Calculated properties

PBEsol on HSE06 geometries gives an yttrium atom occupying a hafnium lattice site paired with an indium atom occupying a hafnium lattice site in m-hafnium dioxide (charge -1, spin 1/2, about C1 symmetry, nucleus: In with 7 O at 2.08 to 2.50 Å, part of the defect, 2.5 Å from the atom with the most spin) (remark: this charge is never the stable one; the isotropic part lacks core polarization) a ¹¹⁵In isotropic hyperfine constant of -72.5 MHz and an axial component of the ¹¹⁵In hyperfine tensor, (A∥ − a_iso)/2 of 1.45 MHz.

PBEsol ΔSCF on r2SCAN+rVV10 geometries gives a B atom (bonded to 3 Cl, and to O of the surface) of intact adsorbed BCl3 on bare amorphous Al2O3 (coverage 0.90 per nm²) (remark: not checked against measurements; one small patch, and a learned potential made the glass; at best metastable, as a reacted form is lower; a bond of the surface opens) a B 1s BE shift from B with 3 bonded Cl neighbors in BCl3 vapor of -0.83 eV.

harmonic transition-state theory on rev-vdW-DF2 gives the dissociation step *Mo(C6H6)2 → *Mo(C6H6) + *C6H6 on O/Mo(110) with 11.4 O atoms per nm² already on the surface (1.75 nm² cell) (remark: this method missed its lab check on clean surfaces' barriers; the layer has a lower arrangement that the search missed; the path may rise further; only an estimate, as no saddle converged) a common logarithm of the reaction probability per surface collision from the gas phase at 300 °C, layer blocking not included of 0.0.

hybrid DFT (HSE06) predicts that interstitial hydrogen paired with interstitial hydrogen in boron nitride (space group F-43m) (charge +1, spin 1/2, about C3v symmetry, nucleus: N with 4 B at 1.51 to 1.57 Å, 3.07 Å from the atom with the most spin, mean of 3 alike) (remark: this charge is never the stable one; the sign means little, as η is near 1) has a ¹⁴N NQCC of 0.11 MHz and an electric field gradient asymmetry parameter of 0.96.

harmonic transition-state theory on r2SCAN+rVV10//rev-vdW-DF2 predicts that AlH3Cl* + Cu* → AlH2Cl* + CuH* on θ-CuAl2(101) with mixed Al/Cu termination (remark: the same calculation in rev-vdW-DF2 missed its lab check on barriers; the saddle is only one stage's, and another may be higher; DFT didn't follow the whole path) has a log10 k_fwd (s⁻¹ per site, unit coverages) at 200 °C of 9.1, a log10 k_fwd (s⁻¹ per site, unit coverages) at 300 °C of 9.7, a log10 k_fwd (s⁻¹ per site, unit coverages) at 400 °C of 10.2 and a log10 kb (s⁻¹ per site, unit coverages) at 300 °C of 7.4.

DFT (r2SCAN) predicts that a Ga atom (bonded to 5 O; to 4 O without the defect; 2.71 Å from the defect) at an O vacancy holding two H (charge +2; as one H on metal and a hydroxyl; the missing O was bonded to 3 Ga; nearest metals Ga at 1.8 Å, Ga at 2.3 Å, Ga at 2.7 Å, Ga at 3.0 Å and Ga at 3.0 Å) in amorphous indium-gallium oxide (1:2 In:Ga) (remark: not checked against measurements; a learned potential made the glass; without the cell's charged background, about 0.2 eV higher per unit of positive charge; with the core hole its sign may differ) has a Ga 1s BE shift (initial state only) vs. mean Ga BE of the defect-free film of 0.79 eV and a Ga 1s binding energy shift in the initial-state approximation, relative to the same atom without the defect of 0.36 eV.

DFT-LDA predicts that polar orthorhombic (Pca21) ZrO2 with Nd on 6.25% of the cation sites and compensating vacancies on 1.56% of the O sites ((111) film at 0% biaxial strain, one quasi-random Zr30Nd2O63 cell, uniform polarization reversal through the tetragonal structure) (remark: not checked against measurements) has an energy barrier for polarization reversal of 39.4 meV per formula unit, an E_reversed − E_initial (dopants fixed in place) of 27.1 meV per formula unit and a Ps along c (ΔP/2) of 49.0 μC cm⁻².

DFT (r2SCAN) predicts that an O atom (bonded to 1 In and 2 Ga; 3.77 Å from the defect) at an O vacancy (charge +2; the missing O was bonded to 1 In and 2 Ga; nearest metals Ga at 2.0 Å, In at 2.4 Å, Ga at 3.0 Å, Ga at 3.1 Å and Ga at 3.2 Å) in amorphous In-Ga-Zn oxide (In:Ga:Zn = 1:2:1) (remark: such values missed their lab check; a learned potential made the glass) has an oxygen-17 quadrupolar coupling C_Q of 4.27 MHz and a quadrupolar asymmetry parameter ηQ of 0.48.

DFT (r2SCAN) predicts that Ti-substituted 3C-SiC (F-43m, 1.56% of the Si sublattice, dopant concentration 7.6×10²⁰ cm⁻³) (periodic array of neutral dopants, at the undoped r2SCAN lattice, no spin-orbit coupling) (remark: not checked against measurements) has a number of free carriers per dopant atom in the host bands of 0.00.

r2SCAN ΔSCF on r2SCAN+rVV10 geometries gives a W atom (in Cl4W; bonded to 4 Cl, and to 4 Co of the surface) of the adsorbed product of the step WCl5 → WCl4* + Cl* on bare Co(0001) surface (coverage 1.19 per nm²) (remark: its lab check passed, but had no case like this; the program warned about the relaxation's electronic state; its calibration, in a metal, may not carry over; the product may have lower forms; about the mean of a spin-split line; may include a change of magnetic state; less sure for a transition metal in a compound) a W 4f7/2 binding energy (referenced to the Fermi level, calibrated to one measured line) of 31.98 eV.

DFT (r2SCAN) gives an O atom (bonded to 1 In and 3 Zn; 3.64 Å from the defect) at interstitial H (charge -1; as a hydroxyl; nearest metals In at 2.6 Å, Zn at 2.7 Å, In at 2.7 Å, Zn at 2.9 Å and Zn at 2.9 Å) in amorphous indium-zinc oxide (1:3 In:Zn) (remark: not checked against measurements; a learned potential made the glass; it may ionize in a larger cell; metals trap two of the electrons, and in HSE06 such forms are almost never as stable as charge +1; includes a lasting rearrangement of the glass; without the cell's charged background, about 0.2 eV higher per unit of positive charge; with the core hole its sign may differ) an O 1s BE shift (initial state only) vs. mean O BE of the defect-free film of 0.35 eV and an O 1s binding energy shift in the initial-state approximation, relative to the same atom without the defect of 0.24 eV.

harmonic transition-state theory on RPBE//rev-vdW-DF2 gives the elementary step HCOOH* → HCOO* + H* on Rh(111) precovered with 1.3 cyclopentadienyl groups per nm² (1.57 nm² cell) a log10(kf/s⁻¹) at 200 °C of 9.8, a log10(kf/s⁻¹) at 300 °C of 10.4, a log10(kf/s⁻¹) at 400 °C of 10.7 and a log10 kb (s⁻¹ per site, unit coverages) at 300 °C of 6.1.

RPBE predicts that carborundum (space group P6_3mc) (wurtzite structure, in shear on (10-10) along [-12-10], other stresses relaxed) (remark: the same calculation in r2SCAN missed its lab check) has a theoretical shear strength at the first true-stress peak of 34.8 GPa.

HSE06-D3(BJ)//r2SCAN+rVV10 predicts that the reaction PH2* → PH* + H* (decomposition of an adsorbed fragment; the group's H moves to a surface C atom that is bonded to its site) at two bonded surface atoms (C-PH2 and bare C) on otherwise H-covered diamond(110) (1.07 nm² cell) (remark: not checked against measurements) has a ΔE_rxn of -0.73 eV.

HSE06-D3(BJ)//r2SCAN+rVV10 predicts that the etch step HF(g) → F (on 1 In) + H (on 1 P) (HF splitting its H-F bond, starting over In and P) on bare (110) surface of InP (1.47 nm² cell) (remark: not checked against measurements) has an activation barrier relative to the adsorbed reactants of 0.35 eV, a barrier height relative to the separated reactants of -0.25 eV and a backward barrier of 0.39 eV.

r2SCAN+rVV10 predicts that the reaction O-H* + O-SiHMe(OEt)* → (O)2SiHMe* + EtOH (later ligand exchange; following O-H* + SiHMe(OEt)2 → O-SiHMe(OEt)* + EtOH; the grafted Si is bonded to one O of the surface) on a-SiO2 slab with a surface OH concentration of 4.1 per nm² (1.45 nm² cell) (remark: one patch of a glass that a learned potential made; the reference surface relaxed to a lower form) has a length of the new silicon–oxygen bond in the reaction product of 1.67 angstrom and a length of the new hydrogen–oxygen bond in the reaction product of 0.97 angstrom.

rev-vdW-DF2 gives the reaction CHNC(CH3)NC* → CH3C(N)NC* + CH* on Al/Ru-terminated RuAl(110) (remark: not checked against measurements) a reaction energy for separately adsorbed reactants and products of -0.26 eV.

DD-PBE0 on HSE06 geometries predicts that an yttrium atom occupying a hafnium lattice site in ordered Hf0.5Zr0.5O2 (space group Pc) (polar orthorhombic phase, Hf and Zr in alternate (001) planes, charge +1, spin 1, about C1 symmetry, nucleus: Zr with 7 O at 2.06 to 2.24 Å, 4.21 Å from the atom with the most spin) (remark: a lower, rearranged state exists; the defect's images may have set the spin's place; the isotropic part lacks core polarization) has an anisotropic component (A∥ − A_iso)/2 of the ⁹¹Zr hyperfine tensor of -0.27 MHz.

DFT (r2SCAN) gives substitutional magnesium on an iridium site in a-Ir45Ta55 (mean over sites) (remark: this method missed its lab check; a learned potential made the glass; only 1 site gave a value; sites were chosen for an easy hop of the host's atom) an excess activation energy of vacancy-mediated hopping over Ir's own (hop barrier difference less vacancy binding) of 0.05 eV.

DFT (r2SCAN) gives an O atom (bonded to 1 In, 1 Ga and 2 Zn; 3.85 Å from the defect) at interstitial H (charge -1; as H on metal; nearest metals Ga at 1.8 Å, Zn at 1.8 Å, Zn at 2.8 Å, In at 2.9 Å and Ga at 3.1 Å) in amorphous oxide with a metal composition of In:Ga:Zn = 1:3:2 (remark: such values missed their lab check; a learned potential made the glass; usually not the lowest form at this charge) an oxygen-17 quadrupolar coupling C_Q of 3.67 MHz and a quadrupolar asymmetry parameter ηQ of 0.67.

B3LYP-D4/C-PCM predicts that the third transition state in the aqueous cleavage of the Si-Si bond of SiHF-Si on an edge of a ten-atom cage cut from silicon and capped with H, as on a (100) face (a cluster model of silicon) by water (helped by NH3) (3 further explicit waters, etchant at 1 mol/L, associative path; at this point: H transfer) has a Si–Si distance to the leaving group of 4.154 angstrom and a magnitude of the imaginary frequency ν‡ of 952 cm^-1.

DFT (r2SCAN) predicts that titanium(IV) oxide (space group I4_1/amd) (anatase structure, in shear on (001) along [010], other stresses relaxed) has a shear stress based on instantaneous area at a shear strain γ of 1.4% of 0.71 GPa, a shear stress based on instantaneous area at a shear strain γ of 3.5% of 1.78 GPa, a shear stress based on instantaneous area at a shear strain γ of 7% of 3.42 GPa, a shear stress based on instantaneous area at a shear strain γ of 10.5% of 4.72 GPa, a shear stress based on instantaneous area at a shear strain γ of 14% of 5.40 GPa and a shear stress based on instantaneous area at a shear strain γ of 17.5% of 5.73 GPa.

PBEsol ΔSCF on HSE06 geometries gives a Hf atom (bonded to 5 O at 1.94 to 2.29 Å and 1 N at 2.19 Å; 1.7 Å into the amorphous HfO2 from the SiO2/HfO2 interface nearest the channel's upper face) in a stack of HfO2/nitrided SiO2 on Si(001) (remark: atoms' shifts narrowly missed their lab check; one small model of the interface; a final state kept from drawing electrons into an empty level; the frozen core made Hf's shifts 21% too large in test molecules) a hafnium 4f binding energy minus its average over the interior of the amorphous HfO2 layer of -0.07 eV, an initial-state Hf 4f CLS (vs. a-HfO2 interior average) of -0.14 eV and a final-state (relaxation) component of the Hf 4f chemical shift referenced to the mean peak position inside the amorphous HfO2 of 0.07 eV.

CCSD(T)//ωB97X-D3(BJ) gives the gas-phase DEA channel WOCl4(OH2) + e⁻ → WOCl4⁻ + H2O (remark: not checked against measurements; some of this molecule's thresholds have a large triples correction) a 0 K thermochemical threshold energy of -3.10 eV.